Computed values

Q: What does r²SCAN+rVV10 give for a bilayer of WSSe (Se-W-S from the bottom) on WSSe (S-W-Se from the bottom) midway between AbA BcB and AbA CaC stacking (under a vertical pressure of 4 GPa, sites lettered from the bottom, anions in capitals) (remark: not checked against measurements)?
A: The stacking energy (enthalpy) relative to AbA BcB is 33.88 meV per unit cell and the interlayer separation measured between the facing planes of atoms is 3.062 Å.

Q: What does HSE06 on r²SCAN geometries give for an O atom (bonded to 3 Ga; 1.74 Å from the defect) at interstitial H (charge +1; as a hydroxyl; nearest metals Zn at 2.4 Å, Ga at 2.5 Å, Ga at 2.8 Å, Ga at 2.8 Å and Ga at 2.9 Å) in a-Ga-Zn-O (cation ratio Ga:Zn = 2:1) (remark: such values missed their lab check; a learned potential made the glass; includes a lasting rearrangement of the glass)?
A: The ¹⁷O QCC (C_Q) is 4.32 MHz.

Q: What does r²SCAN ΔSCF on r²SCAN+rVV10 geometries give for an Al atom (bonded to 4 W of the surface) of the adsorbed product of the step AlMe* → Al* + Me* (earlier: AlMe3 monomer dissociates at its bond to Me, then the fragment gives Me to the face) on bare (110)-oriented tungsten surface (adsorbate coverage of 0.88 per nm²) (remark: its lab check passed, but had no case like this; its calibration, in a metal, may not carry over; the product may have lower forms)?
A: The Al 2p3/2 core-level binding energy (CLBE, Fermi-level reference, aligned to one measured peak) is 71.58 eV.

Q: What does LC-ωPBE-D3(BJ)/SMD//B3LYP-D4 give for the aqueous cleavage of the Ta-O bond of TaO(OH)2-OTaO(OH)2 (a cluster model of Ta2O5) by F⁻ (6 further explicit waters, etchant at 1 mol/L, a path on which the metal first binds the new group) (remark: this method missed its lab check; the metal has fewer neighbors than in many solids, so may react far more easily than its film; the metal may hold too few waters; ωB97M-V's barriers on metals are below measured ones; forms with a further bridge, which can be much lower, were left out)?
A: The Gibbs free energy of activation ΔG‡ at 25 °C for the greatest climb from the reactants or any previously reached minimum is 56.0 kJ/mol and the log10 of the reaction rate per bond in 1/s from the Eyring equation at 25 °C with 1 M etchant is 3.0.

Q: What does ωB97M-V//r²SCAN+rVV10 give for SiMe3Cl adsorbed on fluorinated α-Al2O3(1-102), with 8.2 terminal F and 8.2 bridging F per nm² (0.82 intact molecules per nm²) (remark: not checked against measurements; the surface is metastable, as it has a lower form; a bond of the surface opens)?
A: The adsorption energy, negative when adsorption is favourable is -1.24 eV.

Q: What does r²SCAN+rVV10 give for the reaction O-Co(C5H5)* + H2O → O-Co(OH)* + CpH (co-reactant's ligand exchange; following O-H* + CoCp2 → O-Co(C5H5)* + CpH; the grafted Co is bonded to two O of the surface) on hydroxylated (-111) surface of monoclinic HfO2, bearing 2.3 terminal and 2.3 bridging OH groups per square nanometre (1.31 nm² supercell)?
A: The R(H-C) in the transition-state geometry, new bond is 1.24 Å, the R(Co-O) in the transition-state geometry, new bond is 2.87 Å, the d(O–H) at the TS (bond cleaved) is 1.52 Å, the length of the shortest of 5 scissile Co–C bonds in the TS geometry is 2.02 Å, the TS bond length r(Co–C), longest of 5 bonds broken in the reaction is 2.15 Å and the lower bound on the imaginary frequency of the transition state is 335 cm⁻¹.

Q: What does r2SCAN give for the (111) surface of SrO (strontium oxide) [#225] (step-cut slab, t = 17.9 Å, 2D cell parameters 7.30 Å, 7.30 Å and 60°, on one side, Sr at 2.16 Å inward of the atom nearest the vacuum) (remark: may depend on the slab's thickness)?
A: The QTAIM atomic charge is 1.57 e and the nearest Sr–O separation is 2.469 Å.

Q: What does r2SCAN give for S segregant at the Σ11 (113)[1-10] STGB in fcc Au (substitutional at the most compressed Au site, one solute per 0.71 nm²) (remark: this method missed its lab check)?
A: The solute segregation energy, referenced to a substitutional site in bulk Au (negative values favour segregation) is 0.04 eV.